| Compound | Symmetry | System | Functional | Cell volume per atom [Å³ per atom] |
|---|---|---|---|---|
| Al₄MgPd₅ | P4/mmm | biaxially strained by -1% in the (100) plane | r²SCAN | 14.5 |
| InAlPSb | P21/m | +2% biaxial strain in the (001) plane | HSE12s | 23.2 |
| Ni₃Pt₇ | C2/m | magnetic moments reversed on every other (010) plane | r²SCAN | 14.1 |
| MoTa₂W₄ | R3̄m | +1.2% axial strain in the [0001] direction | GGA-PBEsol | 16.2 |
| Co₄GaNi₃ | P4/mmm | - | PET-OMat-S (machine-learned potential) | 11.2 |
| Cd2HfTiO6 | R3 | -3% uniaxial strain along [0001] | GGA-PBEsol | 12.2 |
| Ag₃Au₂Y₃ | P6̄2m | - | GGA-PBEsol | 21.8 |
| BiFeSbSc₃Ti₃ | P6̄2c | - | r²SCAN | 20.6 |